methylated a-SiO2 slab modeling SiOCH, bearing 2.8 Si-CH3 groups and 1.4 OH groups per nm², SnCl4 adsorbed, 1.45 nm² supercell by ωB97M-V//r2SCAN+rVV10 (remark: not checked against measurements; one patch of a glass that a learned potential made; the slab may have a lower form) -> molecular adsorption energy (negative if bound) -0.61 eV